Simulation summary

crystal & symmetry & system & method & remark & result \\
\hline
NiTi$_{2}$O$_{5}$ & Cmcm, No. 63 & - & B3PW91 & - & calculated widest gap near the Fermi level 3.308 eV; calculated gap between filled and empty levels 3.308 eV; largest spin moment on one atom 1.692 μB \\
LaGaAl & P63/mmc & Pb substituting for Ga, 1 in 8 & GGA-PBEsol & - & substitution energy 0.41 eV \\
trirutile nickel tantalate & - & (001) slab, 9.0 Å film & HSE06 & - & net magnetic moment 0.22 μB per atom \\
WSeTe & Pmmn, No. 59 & $\mathrm{P_{Se}}$, 1 in 8 & r2SCAN+rVV10 & doubtful & net spin moment of the cell 0.111 μB; largest spin moment on one atom 0.018 μB \\
CuSe2 & P63/mmc & (11-20) surface, 9.5 Å film & HSE06 & - & work function 5.43 eV \\
Sr3Au2In7 & C2/m & - & r2SCAN+rVV10 & - & volume 26.1 Å³ per atom \\
Y$_{4}$ScSb$_{5}$ & - & (100) thin film, about 14 Å thick ({310} on the underlying cubic axes), with La for the outermost Y & GGA-PBEsol & - & mean distance to the nearest neighbour 2.954 Å; height between the outermost atoms 13.72 Å; distance from a replaced site to the nearest atom of the rest of the film 3.034 Å \\
LiInF$_{3}$ & - & (001) thin film, about 13 Å thick (on the ordered crystal's own axes), with Al for the outermost In & HSE06 & - & calculated band gap 0.00 eV \\
CaRhSiN & P4/nmm, No. 129 & (100) slab, 3.9 Å film & HSE06 & - & calculated smallest direct gap 0.651 eV \\
Fe$_{2}$Co$_{8}$Ni$_{5}$Pd & Cm, No. 8 & - & BEEF-vdW & doubtful: it includes the strain energy of another functional's geometry & formation energy 0.03 eV per atom \\
Hf$_{3}$RhCoCuAl$_{3}$ & P$\bar{6}$, No. 174 & $\mathrm{Al_{Hf}}$[0], 27-atom cell, from the pure elements & PET-MAD-S 1.6 (machine-learned potential) & - & formation energy 0.95 eV \\
ZrSn3S7Se & Pm & - & MACE-MPA-0+D3(BJ) (machine-learned potential) & - & shear modulus (Hill average) 23.66 GPa; Young's modulus (Hill average) 59.02 GPa; Poisson's ratio (Hill average) 0.247 \\
Ga$_{4}$Al$_{3}$P$_{3}$As$_{4}$ & R3m, No. 160 & $\mathrm{P_{i}}$[0], 42-atom cell, from the pure elements & AM05 & doubtful: it includes the strain energy of another functional's geometry & formation energy 2.79 eV \\
Hg2Zn3Te5 & R3m & (11-20) surface, 8.8 Å film & r2SCAN+D3(BJ) & doubtful: it includes the strain energy of another functional's geometry & surface energy 0.32 J/m² \\
Sc4RhCu2Ga & R-3m & (10-10) surface, 4.0 Å film & HSE06 & - & calculated band gap 0.00 eV \\
BiAlO$_{3}$ & Pcca, No. 54 & (001) slab, 14.7 Å film & SOGGA & - & ionization potential 5.41 eV \\
Cs$_{2}$HfCl$_{5}$I & I4mm, No. 107 & - & GGA-PBEsol & - & mean electronic relative permittivity 3.184; long-wavelength refractive index (mean over directions) 1.784; birefringence (extraordinary less ordinary index) 0.034 \\
WMo$_{3}$Se$_{3}$Te$_{5}$ & P1, No. 1 & $\mathrm{S_{Te}}$ (site 2 of 5), 1 in 10 & rVV10 & doubtful: it relaxed to a cell whose proportions differ from the given one's by over 8% & substitution energy -1.16 eV \\
nickel aluminate & I4$_{1}$/amd, No. 141 & $\mathrm{Ag_{Ni}}$, 1 in 4 & HSE06 & - & density of states within about 0.4 eV of the Fermi level 0.090 states/eV per atom; spin polarisation near the Fermi level -70.77 %; net spin moment of the cell 7 μB; largest spin moment on one atom 2.035 μB \\
La$_{2}$FePdO$_{6}$ & R$\bar{3}$, No. 148 & (11$\bar{2}$0) slab, 8.5 Å film & r²SCAN & not the ground state & ionization potential 5.30 eV \\
Ti$_{2}$Cr$_{2}$C$_{3}$ & C2/m, No. 12 & - & r²SCAN & doubtful: the cells may be in different spin or electronic states, so their differences needn't come from the stated change & density of states within about 0.2 eV of the Fermi level 0.646 states/eV per atom \\
ZrAu2 & - & (110) film, about 10 Å thick, with Pd for the outermost Au & r²SCAN & - & work function 4.15 eV \\
Ti$_{4}$NiGe$_{3}$ & I4/mcm, No. 140 & (101) slab, 11.0 Å film & HISS & - & calculated band gap 0.00 eV \\
SnZnS2 & P63mc & sheet, 2 layers & r2SCAN+rVV10 & - & mean distance to the nearest neighbour 2.426 Å; height between the outermost atoms 12.47 Å; mean spacing of the layers 7.891 Å \\